{"formula": "NO adsorbed on Ru(0001) precovered with 2.5 acac per nm²", "case": "1.59 nm² cell, acac: acetylacetonate", "xc": "r2SCAN+rVV10//rev-vdW-DF2", "remark": "the same calculation in rev-vdW-DF2 missed its lab check on clean surfaces; the clean surface's cell may differ in width", "ΔE_ads relative to the clean surface (positive = weaker adsorption) [eV]": 0.10}
{"formula": "phosphorus impurity at a Σ13 (510)/[001] symmetric tilt grain boundary in face-centered cubic copper", "case": "1.02 solute atoms/nm²", "xc": "r²SCAN", "remark": "this method missed its lab check", "segregation energy at the most favorable segregation site, referenced to the lowest-energy bulk Cu site (negative means segregation is favorable) [eV]": -0.81}
{"formula": "NH2 adsorbed on Rh(211) precovered with 1.7 (MeCp) per nm²", "case": "1.78 nm² cell", "xc": "rev-vdW-DF2", "remark": "this method missed its lab check on clean surfaces; the layer has a lower arrangement that the search missed", "ΔE_form (ref. NH3(g) and H2(g)) [eV]": -0.92}
{"formula": "2H-MoS2", "sg": "P63/mmc, no. 194", "case": "Ti substitutional on Mo paired with a Cl substitutional on S, 2H polytype, at the measured lattice, charge -1, atom: Ti with 5 S at 2.39 to 2.40 Å and 1 Cl at 2.47 Å, part of the defect", "xc": "r2SCAN ΔSCF", "remark": "such values missed their lab check, which had only other elements", "Ti 2p binding energy minus that of titanium substituting for molybdenum in charge state -2 [eV]": 0.63, "initial-state component of the Ti 2p XPS chemical shift, referenced to titanium substituting for molybdenum in the -2 charge state [eV]": 0.67, "Ti 2p XPS shift due to final-state effects (referenced to titanium substituting for molybdenum in the -2 charge state) [eV]": -0.04}
{"formula": "monoclinic ZrO2", "sg": "P21/c", "case": "Cd on Zr's site, charge -1, spin 1/2, about C1 symmetry, nucleus: O with 2 Zr at 2.10 to 2.15 Å, 1 O at 2.39 Å and 1 Cd at 2.48 Å, with the most spin", "xc": "DD-PBE0 on HSE06 geometries", "remark": "this charge is never the stable one", "isotropic ¹⁷O HFCC [MHz]": -38.8, "anisotropic part b of the ¹⁷O hyperfine interaction (A∥ = a_iso + 2b) [MHz]": -108, "¹⁷O nuclear quadrupole coupling e²Qq/h [MHz]": -12.7, "Voronoi spin population of the atom [electrons]": 0.700}
{"formula": "hydroxylated α-cristobalite SiO2(101) (single silanols, 4.9 OH/nm²)", "case": "C atom (in a molecule with no bond to the surface; bonded to H and 2 C; one of 4 alike) of intact adsorbed benzotriazole, surface coverage 0.61 nm⁻²", "xc": "r2SCAN ΔSCF on r2SCAN+rVV10 geometries", "remark": "not checked against measurements", "core-level C 1s binding-energy shift (relative to C bonded to H and 2 C in gaseous benzotriazole, a mean over 4 such atoms) [eV]": -0.03, "initial-state part of the C 1s shift (relative to C bonded to H and 2 C in gaseous benzotriazole, a mean over 4 such atoms) [eV]": 0.55, "final-state (screening) part of the C 1s shift (relative to C bonded to H and 2 C in gaseous benzotriazole, a mean over 4 such atoms) [eV]": -0.58}
{"formula": "alpha-Al2O3", "sg": "R-3c, no. 167", "case": "Ta substitutional on Al, net magnetization 1 μB (q = +1), 2 μB (q = 0)", "xc": "HISS", "configuration-coordinate difference ΔQ between the q = +1 and q = 0 equilibrium geometries [amu^½ Å]": 1.20, "maximum displacement of any atom between the q = +1 and q = 0 geometries [Å]": 0.11}
{"formula": "bare monoclinic HfO2(-111)", "case": "reaction N2H4 → NHNH2* + H* (dissociative adsorption), 1.31 nm² cell", "xc": "rev-vdW-DF2//r2SCAN+rVV10", "remark": "r2SCAN+rVV10 missed its lab check on barriers; a higher saddle may lie on the way", "E_act (adsorbed reactants → TS) [eV]": 0.88, "E(TS) − E(separated reactants) [eV]": -1.06, "ΔE‡_rev [eV]": 0.00}
{"formula": "Si", "sg": "Fd-3m, no. 227", "case": "He on an interstitial site at the Frank sessile partial dislocation of interstitial type, Burgers vector 1/3⟨111⟩, line along ⟨110⟩, fault plane (111), core structure: 5/7 ring, with every atom fourfold, one defect per 15.4 Å of line", "xc": "dielectric-dependent r2SCAN hybrid on r2SCAN geometries", "remark": "the same calculation in r2SCAN missed its lab check", "dislocation binding energy of the defect with charge 0, positive if attractive [eV]": 0.39}
{"formula": "gaseous Ru(CO)3(PF3)", "case": "name: tricarbonyl(trifluorophosphine)ruthenium", "xc": "G0W0@ωB97X-D3(BJ)//ωB97X-D3(BJ)", "remark": "not checked against measurements", "ionization energy of occupied level 19, counted from the highest, degenerate levels grouped [eV]": 19.7, "ionization energy of occupied level 20, counted from the highest, degenerate levels grouped [eV]": 22.3, "ionization energy of occupied level 21, counted from the highest, degenerate levels grouped [eV]": 34.7, "ionization energy of occupied level 22, counted from the highest, degenerate levels grouped [eV]": 35.5, "ionization energy of occupied level 23, counted from the highest, degenerate levels grouped [eV]": 38.0, "ionization energy of occupied level 24, counted from the highest, degenerate levels grouped [eV]": 39.6}
{"formula": "free-standing ZrO2 slab (parent phase: monoclinic P21/c, orientation: (-111), cation layers: 6)", "case": "with 2 H2O taken up on each face, doped with 1 Ti for Zr per 44 Å² cell, dopants in the second cation layer", "xc": "PBEsol on r2SCAN+rVV10 geometries", "remark": "not checked against measurements; sensitive to the arrangement of H", "doping-induced shift of the dopant-side vacuum level relative to the far-side vacuum level [eV]": 0.19}
{"formula": "PbZrO3", "sg": "Pbam", "case": "Se on O's site, on the 4f site with 2 Zr neighbours at a mean 2.05 Å", "xc": "HSE06", "remark": "a lower state may be missing; a further charge may be stable", "most positive stable charge state [e]": 6}
{"formula": "MoSi2", "sg": "I4/mmm, no. 139", "case": "Be diffusing interstitially", "xc": "r²SCAN", "remark": "not checked against measurements; may not be converged with the cell's size", "transition-state solution energy of Be, highest saddle, vs. elemental bulk Be [eV]": 5.12}
{"formula": "the aqueous cleavage of the Ge-O bond of GeF3-OSi(OH)3 (a cluster model of a silicate of Ge) by H2O2 (keeping its O-O bond)", "case": "3 further explicit waters, etchant at 1 mol/L, associative path", "xc": "r2SCAN-D4/SMD//B3LYP-D4", "remark": "this method missed its lab check", "reactant-complex free energy at 25 °C, referenced to the free reactants [kJ/mol]": 10.2, "ΔG of the first intermediate (adduct) vs. separated reactants at 25 °C [kJ/mol]": -32.2, "relative free energy of TS2 at 25 °C (Ge-O bond formation, separated reactants taken as zero) [kJ/mol]": -17.2, "Gibbs free energy change from the separated reactants to the second intermediate, an adduct, at 25 °C [kJ/mol]": -48.3, "G_rel of the 3rd TS (2 H transfers, T = 25 °C, separated reactants as reference) [kJ/mol]": -30.9, "Gibbs energy of the third reaction intermediate (adduct) minus the summed Gibbs energies of the individual reactants at 25 °C [kJ/mol]": -36.7}
{"formula": "La on Hf's site in a stack of monoclinic HfO2(010) between TiN(001) electrodes with 7.5 more O per nm²", "case": "10.8 Å from the electrode's outer plane at interface 2, in the monoclinic HfO2, at a site bonded to 7 O, 9.4×10¹³ per cm²", "xc": "LAK", "remark": "one site in one model", "charge state adopted at the electrode's Fermi energy [e]": -1, "defect-to-electrode electron transfer (Bader charge analysis)": -0.32, "qB(La), the net Bader charge [e]": 2.17}
{"formula": "sixth intermediate in the aqueous cleavage of the Si-N bond of Si(NHSiH3)2F-NHSiH3 (a cluster model of silicon nitride) by water (helped by H2SO4)", "case": "3 further explicit waters, etchant at 1 mol/L, its parts already together, associative path; at this point: adduct", "xc": "ωB97M-V/SMD//B3LYP-D4", "WBI of the Si–N bond to the leaving group": 0.75, "Wiberg bond index (WBI) for the new Si-O bond": 0.76}
{"formula": "an adlayer of cod on Al/Cu-terminated θ-CuAl2(101)", "case": "1.88 nm² cell, cod: 1,5-cyclooctadiene", "xc": "optB88-vdW//rev-vdW-DF2", "remark": "not checked against measurements; a forced packing, past saturation", "coverage-averaged adsorption energy at 4.3/nm², per adsorbate, negative when stable [eV]": -0.08}
{"formula": "a-In–Ga–Zn–O with cation ratio In:Ga:Zn = 4:1:1", "case": "O atom (bonded to 3 In and 1 Ga; 2.97 Å from the defect) at interstitial H (charge +1; as a hydroxyl; nearest metals Ga at 2.3 Å, Ga at 2.6 Å, In at 2.7 Å, Zn at 3.2 Å and In at 3.2 Å)", "xc": "r²SCAN", "remark": "not checked against measurements; a learned potential made the glass; without the cell's charged background, about 0.2 eV higher per unit of positive charge; with the core hole its sign may differ", "ΔEB(O 1s, initial state) with respect to the pristine-film O average [eV]": -0.27, "ΔEB(O 1s, initial state) with respect to the same site in the defect-free cell [eV]": 0.07}
{"formula": "P substituting for Ti at the coincidence interface of C54 TiSi2(001) with Ta-terminated WC-type TaN(0001)", "case": "substituting on the most open Ti site, one solute atom per 1.38 nm², matched at 7:19 surface cells, rotated by 4.2°, TaN strained by -1.2% and -1.8%, with a the shortest axis and c the longest", "xc": "r²SCAN", "remark": "not checked against measurements; an idealized interface, with no sites tried inside the TaN; the host has moments that may be an artifact", "energy change on moving the solute from a substitutional site in bulk TiSi2 to the segregation site [eV]": -3.43}
{"formula": "pristine AlN (10-10) facet", "case": "surface N atom (bonded to 3 Al, and to Hf of the adsorbate; 0.2 Å above the adsorbate-free surface's top heavy atom; one of 2 alike) beside reacted HfCp(NMe2)3 (split into C9H17HfN2 (on Al and N) and C2H6N (on Al)), surface coverage 0.59 nm⁻²", "xc": "r2SCAN on r2SCAN+rVV10 geometries", "remark": "other products may be lower", "atoms-in-molecules (AIM) charge on N in the ground state [e]": -2.21, "Bader atomic charge q(N) in the core-hole final state, hole charge counted [e]": -1.68, "difference between the highest and lowest initial-state N 1s shifts of like atoms [eV]": 0.24}
{"formula": "As2Se3 (amorphous)", "case": "one CH4 molecule, site of lowest insertion energy in one supercell, nearest atom of the unperturbed glass 2.63 Å from its center, tightest contact H–Se 2.70 Å, thermal motion neglected", "xc": "r2SCAN+rVV10", "remark": "a learned potential made the glass", "net charge of the molecule from Bader analysis [e]": -0.04, "longest molecular bond length [Å]": 1.094, "maximum displacement magnitude among the glass matrix atoms [Å]": 0.85, "distortion energy of the glass matrix [eV]": 0.16}
{"formula": "reaction Ti(N(CH3)2)2Cl2* → Ti(CH3NCH2)(N(CH3)2)Cl2* + H* on Al-terminated Al3Ti(110) precovered with 17.1 Al per nm²", "case": "simulation cell of 1.4 nm² in the surface plane", "xc": "optB88-vdW//rev-vdW-DF2", "remark": "the same calculation in rev-vdW-DF2 missed its lab check on clean surfaces' barriers; it binds differently on the clean surface", "transition-state energy relative to that on the clean surface, both referenced to the gas phase [eV]": 0.87}
{"formula": "amorphous Ga-Zn oxide (Ga:Zn = 1:2)", "case": "Zn atom (bonded to 4 O; 2.60 Å from the defect) at interstitial H (charge -1; as a hydroxyl; nearest metals Zn at 2.5 Å, Ga at 2.5 Å, Zn at 2.6 Å, Ga at 2.7 Å and Zn at 2.8 Å)", "xc": "LAK on r2SCAN geometries", "remark": "such values missed their lab check; a learned potential made the glass; it may ionize in a larger cell; metals trap two of the electrons, and in HSE06 such forms are almost never as stable as charge +1", "C_Q(⁶⁷Zn) [MHz]": 13.8}
{"formula": "antipolar o-HfO2 (Pbca) with 6.25% Sc cation substitution compensated by 1.56% vacancies on the O sublattice", "case": "lattice-matched to the polar phase's (111) plane under -3% biaxial strain, own minimum-energy orientation, cation disorder from a single Hf30Sc2O63 SQS", "xc": "r2SCAN+rVV10", "mean Bader charge on Sc atoms [e]": 2.10, "mean Bader charge on Hf atoms [e]": 2.72, "mean Bader charge on O atoms [e]": -1.36}
{"formula": "a-In-Ga-O (cation ratio In:Ga = 1:5)", "case": "Ga atom (bonded to 5 O at 1.89 to 1.98 Å), defect-free quenched configuration #7", "xc": "HSE06 on r2SCAN geometries", "remark": "such values missed their lab check; a learned potential made the glass", "gallium-71 quadrupolar coupling C_Q [MHz]": -17.3}
{"formula": "the reaction TiCl4* + SiCl3* → TiCl3* + SiCl4* on Si/Ti-terminated C54-TiSi2(131) (axes a < b < c)", "xc": "harmonic transition-state theory on r2SCAN+rVV10//rev-vdW-DF2", "remark": "the same calculation in rev-vdW-DF2 missed its lab check on barriers; further bonds break past the saddle", "log10 of the forward rate coefficient in s⁻¹ per surface site at 200 °C, for unit coverages of the reactants": -3.4, "log10 of the forward rate coefficient in s⁻¹ per surface site at 300 °C, for unit coverages of the reactants": -0.6, "log10 of the forward rate coefficient in s⁻¹ per surface site at 400 °C, for unit coverages of the reactants": 1.4, "log10(k_rev/s⁻¹) at 300 °C, per site at unit coverages": 10.8}
{"formula": "clean InAs(001) with the β2(2×4) reconstruction", "case": "reaction SiH4(g) → SiH3* + H* (dissociative adsorption) at the two atoms of one dimer (bare As and bare As), top dimer, 2.96 nm² surface cell", "xc": "r2SCAN+rVV10", "Si–As distance for the bond formed in the reaction, in the product [Å]": 2.34, "H–As distance for the bond formed in the reaction, in the product [Å]": 1.52}
{"formula": "Ta2N", "sg": "P-3m1, no. 164", "case": "isolated 0.98 nm thick (0001) slab, 6 atomic layers thick, Ta surface and N subsurface layers on each side, 1.26 Å apart before relaxation", "xc": "r²SCAN", "relaxed d_1,2 (top layer = 1) [Å]": 1.255, "relaxed d_2,3 (top layer = 1) [Å]": 1.251, "relaxed d_3,4 (top layer = 1) [Å]": 2.350}
{"formula": "tetragonal SrTiO3", "case": "Cd substitutional on Ti, charge -1, spin 1/2, about C1 symmetry, nucleus: O with 1 Ti at 1.91 Å, 1 Cd at 2.22 Å and 2 Sr at 2.45 to 2.51 Å, 2.24 Å from the atom with the most spin", "xc": "PBEsol on HSE06 geometries", "remark": "this charge is never the stable one; some of the distortion may be the host's own", "isotropic ¹⁷O HFCC [MHz]": -23.3, "anisotropic part b of the ¹⁷O hyperfine interaction (A∥ = a_iso + 2b) [MHz]": -55.3, "¹⁷O nuclear quadrupole coupling e²Qq/h [MHz]": -7.33, "Voronoi spin population of the atom [electrons]": 0.354}
{"formula": "solid Cr(C5H4Me)2", "case": "P21/c molecular crystal with 4 formula units in the primitive unit cell", "xc": "r2SCAN+rVV10//rev-vdW-DF2", "remark": "the same calculation in rev-vdW-DF2 missed its lab check on differences between like compounds; melting and decomposition are ignored", "common logarithm of the equilibrium vapor pressure in Pa at 25 °C": -0.8, "common logarithm of the equilibrium vapor pressure in Pa at 75 °C": 1.6, "common logarithm of the equilibrium vapor pressure in Pa at 125 °C": 3.3, "temperature at which the vapour pressure of the solid reaches 1 Torr [K]": 362}
{"formula": "a-In-Ga-O (cation ratio In:Ga = 3:1)", "case": "Ga atom (bonded to 4 O at 1.81 to 1.89 Å), defect-free quenched configuration #8", "xc": "HSE06 on r2SCAN geometries", "remark": "such values missed their lab check; a learned potential made the glass", "gallium-71 quadrupolar coupling C_Q [MHz]": -18.6}
{"formula": "ligand-exchange pathway from WH2(O)Cl2 + SiH4 to WH3(O)Cl + SiH3Cl in the gas phase", "xc": "ωB97X-D3(BJ)", "reaction entropy ΔSr (298 K, 1 bar) [J/(mol K)]": 16.0, "zero-point energy correction to the reaction enthalpy [kJ/mol]": 2.4}